Simulation summary

Quantum ESPRESSO (PBE, charged gate) run on CH3|Ge4|CH3 with 5.5×10¹² electrons per cm² finished: Stark shift ΔEg = -29 meV, gate bias voltage = 2.00 V
VASP (RPBE) run on surface layer of Pd3Au on the (111) face of iridium finished: d-band center = -2.02 eV, lowest energy of exchange with the subsurface layer = 0.99 eV, OH scaling-relation residual = 0.12 eV, ORR overpotential η_ORR = 0.579 V, η_HER = 0.02 V
Our DFT code (PBE) run on type-B CoSi2 on silicon doped at 1.5 × 10²⁰ cm⁻³ with boron occupying 1/3 of the sites in plane 0 finished: work per unit area to separate the interface into two free surfaces = 2.88 J/m², depth of the Fermi energy within the bands of the slab itself = 0.00 eV, log10 of the n-type specific contact resistance = -8.30 Ω cm², log₁₀ of the contact resistivity for p-type doping = -8.80 Ω cm²
r2SCAN+rVV10 run on Cu3ITe (P2_13) finished: net spin moment = 0.00 μ_B/atom
VASP (PBEsol with hybrid band edges) run on Ta-doped WS2 (10^19 cm⁻³) grown at 900 °C with an anion share of 0.6 (remark: an upper limit) finished: log10 of the compensating charge concentration in cm⁻³ = 12
DFT-r2SCAN run on GeIr4Rh6 (C2/m) finished: E_f = -0.07 eV atom⁻¹
HSE (32% exact exchange) with Kumagai-Oba charge correction run on Sn in Al38Ga8In2N48 at +2% strain finished: depth of the thermodynamic transition level ε(+/−) = 0.422 eV, defect correlation energy U = -0.272 eV, photoionisation energy = 1.76 eV
DFT-r2SCAN run on Si: the Si(001) surface with 1 N and 3 O added, structure b836eb finished: energy change from the start = -5.03 eV
Our DFT code (PBEsol) run on SiO2: α-quartz with 1 N and 3 O added, in charge state −1, structure 949cbf finished: energy change from the start = -6.68 eV
PBE barriers and bonds in kinetic Monte Carlo run on Pd grown at 358 K and 0.001 ML/s on Pd(100) under a strain of −2% finished: base-10 logarithm of the areal density of islands in cm⁻² = 12.23, exposed seed area fraction after 1 ML of deposition = 13.6 %
Our DFT code (rVV10) run on ZIF(Be) with F at ligand site 2 and N at sites 4 and 5 finished: K (uniform strain) = 14.7 GPa, static dielectric constant (k value) = 1.92, ρ = 0.953 g/cm3
Our DFT code (PBE) run on gold (100) with layers of MgO, MnO and MgO (bottom to top) at −1% strain finished: work function = 3.14 eV, ordering energy E_ord = -36.0 meV, film force per width F/w = -1.47 N/m, work per unit area to separate the interface into two free surfaces = 1.57 J/m²
VASP (PBEsol with hybrid band edges) run on GaN, doped with 10^15 cm⁻³ Mg, grown at 920 °C with anion share 1 and 10^0 bar of hydrogen (remark: hydrogen from H2 or its compound with the anion, whichever gives it the lower chemical potential) finished: thermal ionisation energy of the acceptor = 0.529 eV
DFT-PBE run on Si2Th (P6/mmm), (10-10) face finished: work function Φ = 4.35 eV
DFT-r2SCAN run on PrNiGe (P4/nmm) finished: atomic volume = 20.3 A^3/atom
VASP (PBEsol with hybrid band edges) run on synthetic diamond (C) grown at 1100 °C and containing boron impurities at 10^19 per cm³ finished: log10 of the p-type carrier density in 1/cm³ = 16.64, decimal logarithm of the solubility in atoms per cubic centimetre = 18.23, dopant chemical potential relative to saturation = 0.348 eV
DFT-r2SCAN run on BaNNi (Pbcm), (010) face finished: work function Φ = 1.94 eV
DFT-r2SCAN run on BaHfCo4Si4 (P4/mmm) finished: atomic volume = 15.7 A^3/atom
the study of a defect (r2SCAN, against HSE06's band edges) run on BAs (R3m), interstitial H finished: formation energy of the defect with the Fermi level at mid-gap, under growth conditions that favour it = 2.65 eV
DFT-r2SCAN run on KCuSc2S4 (P21/m) finished: atomic volume = 20.7 A^3/atom
DFT-r2SCAN run on LaLuO3 (R3c) finished: net spin moment = 0.00 μ_B/atom
DFT-PBE run on Σ5(100) twist GB in Cu with co-segregated Ag and Zr finished: work per unit area to separate the interface into two free surfaces = 2.38 J/m², GB segregation energy = -0.677 eV per solute, embrittling potency = -0.125 eV per solute, segregation energy of the least strongly bound solute atom = -0.377 eV
r2SCAN+rVV10 run on I2Li12Te5 (R-3m) finished: E_f = -1.21 eV atom⁻¹
HSE06 with charge correction run on Sr in 5 nm of Ga18In18N36 finished: trap energy ET − EV = 0.8215 eV